Calculated properties

HSE06 predicts that NaPd3H2 (space group Cmmm) (r2SCAN structure, axes c < a < b) has an a-axis ρ₀λ figure of merit in the constant-mean-free-path approximation of 24.2 ×10⁻¹⁶ Ω m², a (ρ₀λ)_b, constant mean free path of 22.0 ×10⁻¹⁶ Ω m², a resistivity–mean free path product for transport along c, constant-λ approximation of 10.6 ×10⁻¹⁶ Ω m² and a product of bulk resistivity and electron mean free path ρ$_{0λ}$ (constant λ, conductivity averaged over directions) of 16.6 ×10⁻¹⁶ Ω m².

harmonic transition-state theory on rev-vdW-DF2 predicts that NiCl$_2$* + SiH$_3$* -> NiCl* + SiH$_3$Cl* on Ni/Si-terminated NiSi (111) (remark: this method missed its lab check on barriers; further bonds break past the saddle) has a log₁₀(k_−1/s⁻¹), reverse step, per site with θ = 1 for each reacting adsorbate, T = 300 °C of 13.1.

r2SCAN+rVV10 predicts that GeBr4 adsorbed on α-cristobalite SiO2(101) with 4.9 single silanols per nm² (coverage 0.61 per nm², intact) (remark: this method missed its lab check) has an adsorption energy (negative if bound) of -0.52 eV.

PBE0-D3(BJ)//ωB97X-D3(BJ) predicts that the gas-phase bond fission of NiPr yielding (CH$_3$)$_2$CN + H (parent molecule: isopropylnitrene) (remark: not checked against measurements) has a BDE(0 K) of 1.18 eV.

r2SCAN+rVV10 gives a parallel bilayer of boron phosphide on MoS2 in AbA Bc stacking (sites lettered from the bottom, anions in capitals, strained to a common lattice) (remark: not checked against measurements) a VB edge position at K relative to E$_{vac}$ on the upper side of -5.310 eV, a fraction of the VBM state localized on layer 1 from the bottom of 2 %, a fraction of the VBM state localized on layer 2 from the bottom of 98 %, an E$_C$(K) − E$_{vac}$,top of -4.303 eV, a layer 1 character of the conduction-band minimum (bottom layer = 1) of 8 % and a layer 2 character of the conduction-band minimum (bottom layer = 1) of 92 %.

r2SCAN ΔSCF on HSE06 geometries gives the mean line of the regular O atoms inside the amorphous HfO2 in a stack of non-crystalline HfO$_2$ layer over a non-crystalline InGaZn$_4$O$_7$ underlayer (remark: one small model of the interface; includes this model's interface dipole) a core-level shift (CLS) of O 1s from its mean binding energy at interior sites of the amorphous InGaZn$_4$O$_7$ of -0.54 eV.

optB88-vdW//r2SCAN+rVV10 predicts that the reaction O-H* + Si2H6 → O-SiH2(SiH3)* + H2 on a-Al$_2$O$_3$ slab with 7.2 surface OH per nm² (1.11 nm² cell) (remark: not checked against measurements; includes a surface proton's move; one patch of a glass that a learned potential made; the slab has a lower form) has a reaction energy before product desorption, relative to the separated reactants of -0.62 eV, a net reaction energy with reactants and products at infinite separation of -0.52 eV, a reaction energy including product desorption, relative to the separated reactants, with the surface annealed of -1.23 eV and a gaseous product desorption energy of 0.10 eV.

LAK on r2SCAN geometries gives a Zn atom (bonded to 4 O; 3.70 Å from the defect) at an O vacancy (charge +2; the missing O was bonded to 2 In and 2 Zn; nearest metals Zn at 2.0 Å, Zn at 2.4 Å, In at 2.4 Å, In at 2.7 Å and Zn at 3.0 Å) in In-Ga-Zn oxide (amorphous, 5:1:6 metal atomic ratio) (remark: such values missed their lab check; a learned potential made the glass) a C_Q (e²qQ/h) of ⁶⁷Zn of 22.0 MHz.

harmonic transition-state theory on r2SCAN+rVV10//rev-vdW-DF2 gives WOF(ads) → WF(ads) + O(ads) on the W(110) surface (remark: the same calculation in rev-vdW-DF2 missed its lab check on barriers) a log10(k$_f$/s⁻¹) at 200 °C of 5.1, a log10(k$_f$/s⁻¹) at 300 °C of 6.5, a log10(k$_f$/s⁻¹) at 400 °C of 7.5 and a log₁₀(k_−1/s⁻¹), reverse step, per site with θ = 1 for each reacting adsorbate, T = 300 °C of 4.0.

ωB97M-V with measured sublimation enthalpies gives the reaction Rh(EtCp)(cod)(g) + 9/4 CH3OH(g) → Rh(s) + 15/2 C2H4(g) + 9/4 CO(g) (cod: 1,5-cyclooctadiene) (remark: this method missed its lab check) a 298 K reaction enthalpy of 4.40 eV.

PBEsol + Landauer transport predicts that C at the asymmetric 61.9° grain boundary (1 -5 5)/(-7 -1 1) (Σ17) in fluorite CoSi2 (lowest arrangement found, 3.96 solute atoms per nm²) (remark: the same calculation in r2SCAN missed its lab check on pure metals' clean boundaries; a lower structure may exist; may not be converged) has a solute contribution to the specific grain boundary resistance of -0.85 fΩ m², an area-normalized resistance of 2.01 fΩ m², an average reflection probability R for electrons incident from the (1 $\bar{5}$ 5) grain of 61.9 %, an average reflection probability R for electrons incident from the ($\bar{7}$ $\bar{1}$ 1) grain of 61.7 % and an area-normalized Landauer conductance of 0.3070 ×10¹⁵ S/m².

ωB97M-V//ωB97X-D3(BJ) predicts that dissociative electron attachment to gas-phase CHF=CF forming CHFC⁻ + F (parent molecule: 1,2-difluorovinyl radical) (remark: not checked against measurements) has a reaction threshold energy from thermochemistry at 0 K of 2.58 eV.